{"formula": "Sc (0001) deposited on C-terminated Ti3AlC (111)", "xc": "r2SCAN+rVV10", "work of separation [J/m²]": 4.11, "work of adhesion (at most twice the metal's surface energy) [J/m²]": 3.00, "contact angle [degrees]": 0, "spacing [Å]": 1.27}
{"formula": "tetragonal BaS3 (100)/monoclinic V2O5 (001)", "xc": "r2SCAN+rVV10", "work of separation [J/m²]": 0.703, "shortest distance across [Å]": 2.62, "interface dipole [eV]": -2.20}
{"formula": "orthorhombic PdSe2 (001)/B3 AlSb (110)", "xc": "r2SCAN+rVV10", "work of separation [J/m²]": 0.380, "shortest distance across [Å]": 2.49, "interface dipole [eV]": 0.342}
{"formula": "body-centered cubic Li (110)/hexagonal Hf5Si3 (10-10)", "xc": "r2SCAN+rVV10", "work of separation [J/m²]": 2.00, "shortest distance across [Å]": 2.55, "contact potential [eV]": -1.12}